When C4H8N6O2 in P21/c is calculated with HSE06, the computed E_gap is 5.63 eV.
We ran HSE06 on NdGdCu2O2S2 in P4mm (remark: 4f levels left out) and found that its computed E_g (direct) is 2.80 eV.
We ran r2SCAN on MnRuP in P-62m and found that its spin polarisation P(E_F) is -62 %.
We ran r2SCAN+rVV10 on CsBaPTe4 in P21/m and found that its electric field gradient V_zz at Cs is -5.99 ×10²¹ V/m², its EFG asymmetry parameter η at the Cs site is 0.47, its magnitude of the Cs quadrupole coupling constant is 0.497 MHz, its frequency of the uppermost Cs NQR line is 0.104 MHz, its electric field gradient V_zz at Ba is -6.37 ×10²¹ V/m² and its EFG asymmetry parameter η at the Ba site is 0.12.
We ran r2SCAN + spin-orbit coupling on Cs3Ta2AsS11 in P21/c and found that its VB spin splitting is 0.00 meV, its coefficient α of the SOC-induced valence-band spin splitting is 0.00 eV Å, its CB spin splitting is 0.00 meV and its spin-splitting coefficient α for conduction electrons is 0.00 eV Å.
We ran r2SCAN on Zr2TaAl2 in P4/mbm and found that its atomic volume is 19.4 A^3/atom.
We ran r2SCAN on MoCoP in P-62m and found that its small-sphere absorption in water over the 400–700 nm range is 11 μm²/μm³ and its small-sphere absorption in water over the 700–1350 nm range is 3.8 μm²/μm³.
When ScCo3Ru3P4 in P-6m2 is calculated with r2SCAN, the volume scaling exponent of the magnetic moment is 4.41 and the bulk modulus B is 229 GPa.
When Sr2AgIn in Fm-3m is calculated with r2SCAN, the average Bader volume of Sr is 21.8 Å³, the average Bader volume of Ag is 38.1 Å³ and the average Bader volume of In is 45.4 Å³.
When Ag4Au4Al in I4/mmm is calculated with r2SCAN (remark: metallic, and in good metals electrons carry most of the heat), the B/G is 5.74, the compressional wave velocity is 3.42 km s⁻¹, the transverse elastic wave velocity v_t is 1.28 km s⁻¹, the Debye velocity is 1.46 km s⁻¹, the Debye characteristic temperature is 168 K and the minimum phonon thermal conductivity is 0.50 W/m-K.
When U2HfSe6 in C2/m is calculated with r2SCAN+rVV10, the magnetisation μ_0M is 0.18 T.
We ran r2SCAN on Ca3TeO6 in R-3 and found that its atomic volume is 13.3 A^3/atom.